Formula & Theory & Remark & 200 °C forward rate constant, log10(k/s⁻¹) & 300 °C forward rate constant, log10(k/s⁻¹) & 400 °C forward rate constant, log10(k/s⁻¹) \\
\hline
I-transfer step from adsorbed SiI2CH3 to the Mo(110) surface, SiI2CH3* → SiICH3* + I* & harmonic transition-state theory on RPBE//rev-vdW-DF2 & the saddle is mainly another motion than the bond's breaking; a reactant or product has no intact minimum; further bonds break past the saddle & 11.3 & 11.5 & 11.6 \\